r2SCAN with the coupling to phonons run on tetragonal In₄Mg₂Ti (#139) finished: linear specific heat coefficient γ_el (r2SCAN, incl. any SOC correction) = 5.95 mJ/(mol K²)